crystal; symmetry; functional; B0 [GPa]
cobalt(II) pyrovanadate (Co2V2O7); P21/c, monoclinic; r2SCAN+U; 109